Simulation summary

At the DFT-r2SCAN level, three-coordinated Si defect (2 × Si, 1 × O neighbors) near the interface of Si(001) with HfO2 (0.4 Å into the Si from interface 1, the upper (001) face of Si against HfO2, total charge -1, reaction: Si-H + H in a bond of the channel → bare Si + H2) (remark: one path at one site in one model; the bonds that change differ from those named; the same calculation in HSE06 missed its lab check) shows an energy of the initial state relative to the neutral dangling bond alone, H2 in the gas and an electron at the conduction edge of Si of -0.23 eV, an energy of the transition state relative to the neutral dangling bond alone, H2 in the gas and an electron at the conduction edge of Si of 0.91 eV and an energy of the final state relative to the neutral dangling bond alone, H2 in the gas and an electron at the conduction edge of Si of 0.32 eV.